Simulation summary

PBEsol predicts that SnNb2Ti in P42/mmc has a V/N of 17.9 Å3/atom.

r2SCAN predicts that Sn2Si4C5Ge in Pmm2 (at 5 GPa) has a V/N of 13.1 Å3/atom.